First-principles data

When Au3GaTe2Se2 in Cm, #8 (superlattice period 2 + 2) is calculated with HSE, the density of states within about 0.4 eV of the Fermi level is 0.448 states/eV per atom.
When the Zn-Pb-Bi compound ZnPbBi2 in P4/mmm, #123 is calculated with MS-B86bl, the density of states within about 0.4 eV of the Fermi level is 0.515 states/eV per atom.
When Sr2Ag2PBi in P3m1, #156 is calculated with r²SCAN, the density of states within about 0.4 eV of the Fermi level is 0.079 states/eV per atom.
We ran WC on α′-Ag3In in Pm-3m, #221 and found that its density of states within about 0.4 eV of the Fermi level is 0.306 states/eV per atom.
We ran WC on the Sc-Co-Zn compound ScCoZn in Imma, #74 and found that its density of states within about 0.4 eV of the Fermi level is 0.875 states/eV per atom.
When HfFe4Zn in F-43m is calculated with r²SCAN, the density of states within about 0.4 eV of the Fermi level is 0.748 states/eV per atom, the spin polarisation near the Fermi level is -32.90 % and the largest spin moment on one atom is 2.047 μB.
When Sc2SbS in R-3m is calculated with GGA-PBEsol, the density of states within about 0.4 eV of the Fermi level is 0.462 states/eV per atom.
When CdTi2Si (cadmium titanium silicide) in R-3m, #166 is calculated with DFT-LDA, the density of states within about 0.4 eV of the Fermi level is 0.789 states/eV per atom.
When the Ta-Ir compound TaIr in P4/mmm, #123 is calculated with TPSS, the density of states within about 0.4 eV of the Fermi level is 0.743 states/eV per atom.
When the Pt-Cu compound PtCu3 in Pm-3m, #221 is calculated with vdW-DF-cx, the density of states within about 0.4 eV of the Fermi level is 0.447 states/eV per atom.
We ran GGA-PBEsol on ZrNbC (zirconium niobium carbide) in P-3m1, #164 (superlattice period 4 + 4) and found that its density of states within about 0.4 eV of the Fermi level is 0.737 states/eV per atom.
We ran BEEF-vdW on LaPtGaN (lanthanum platinum gallium nitride) in P4/nmm, #129 and found that its density of states within about 0.4 eV of the Fermi level is 0.340 states/eV per atom.